First-principles data

compound & system & theory & remark & interatomic Ru-Cl distance in the activated complex (bond made by the reaction) [angstrom] & r‡(Ru-Cl), shorter of two cleaved bonds [angstrom] & Ru-Cl interatomic distance at the saddle point, longer of two bonds the reaction breaks [angstrom] & lower bound on the imaginary frequency of the transition state [cm^-1] \\
\hline
Ru(0001) with 4.0 Cl per nm² on its terrace & etch step *RuCl2 + *Cl → RuCl3(g) (the Ru is an adatom, and takes Cl from the terrace), 1.01 nm² cell & r²SCAN+rVV10 & a structure isn't fully relaxed; other bonds change too & 2.57 & 3.93 & 4.39 & 51 \\